Crystal, Symmetry, Case, Functional, Remark, Result, experiment
Al2Ga4PAs5, "R3, no. 146", "neutral Ga_P, 48-atom cell", HISS, doubtful, net spin magnetic moment per cell 2 μ_B, -
AlGaNP, "P-4m2, no. 115", "Sn_Al, 1 in 8", r2SCAN+rVV10+SOC, -, density of states within about 0.4 eV of the Fermi energy 0.064 states/eV per atom, -
AlAg2Ba, -, "(11-20)-oriented film, about 11 Å thick (on the ordered crystal's own axes), with Cu for the outermost Ag", BLYP, -, density of states within about 0.2 eV of the Fermi energy 0.698 states/eV per atom, -
Ga2Au2Y, "P4/nmm, no. 129", "(1 0 0) surface plane, 4.3 Å film", MS1, "doubtful: the cells may differ in a second way, such as a distortion that only some of them made, so their differences needn't come from the stated change", work function 4.10 eV, -
Ag4Au10ZrHf, "Cmmm, no. 65", -, SevenNet-l3i5 (machine-learned potential), -, transverse wave speed cT in a polycrystalline solid 1.104 km/s; θD from the mean sound velocity 141.5 K, -
Mo4Nb, "I4/m, no. 87", "Hf_Nb, 1 in 5", HSE06 hybrid DFT, -, density of states within about 0.4 eV of the Fermi energy 0.429 states/eV per atom, -
L21 InNi2U, -, "(1 1 0) surface plane, 6.8 Å film", SevenNet-0 (machine-learned potential), -, surface formation energy 1.16 J/m2, -
Zn2LaAs2, -, "(10-11)-oriented film, about 10 Å thick (on the ordered crystal's own axes), with Mg for the outermost Zn", HSE06 hybrid DFT, -, work function 2.68 eV, -
Sn4Cu3PdSr2, "P-4m2, no. 115", "neutral Pd_Sn (site 2 of 3), 30-atom cell", DFT (PBEsol), -, density of states within about 0.4 eV of the Fermi energy 0.436 states/eV per atom, -
CaF2, P-62m, -, HSE06 hybrid DFT, -, calculated largest Eg near the Fermi energy 9.376 eV; calculated HOMO-LUMO gap 9.376 eV, CaF2 (Fm-3m): band gap = 12.0 eV (298 K)
CoPrGe3, "I4mm, no. 107", -, PBEsol+DMFT, -, maximum long-time d-shell magnetic moment in the paramagnetic phase 0.079 μ_B; largest unscreened (instantaneous) d-shell local moment 1.347 μ_B; quasiparticle mass enhancement 1.116, -
Ga2SrSe2Te2, "Cccm, no. 66", "neutral V_Ga, 28-atom cell", HSE06 hybrid DFT, -, calculated largest Eg near the Fermi energy 1.547 eV; calculated HOMO-LUMO gap 0.000 eV; net spin magnetic moment per cell 1 μ_B; largest local magnetic moment (spin contribution) 0.172 μ_B, -
Al2Ca3Si2, "Immm, no. 71", "(1 0 0) surface plane, 10.2 Å film", r2SCAN meta-GGA, -, density of states within about 0.2 eV of the Fermi energy 0.719 states/eV per atom, -
Pt3Ru5, "Cmm2, no. 35", "neutral V_Ru (next to 4 Pt and 8 Ru), 32-atom cell, Ru-rich", DFT (PBEsol), -, E_f 1.67 eV, -
VInMgCl6, "P312, no. 149", "(11-20) surface plane, 6.3 Å film", HSE06 hybrid DFT, -, largest local magnetic moment (spin contribution) 1.784 μ_B, -
NaHgSe, C2/m, "(010) surface, 13.4 Å film", r2SCAN meta-GGA, -, valence band maximum below the vacuum level 5.05 eV, -